{"formula": "barium digermanide", "sg": "Imma, no. 74", "xc": "r2SCAN", "net spin moment [μB/atom]": 0.00}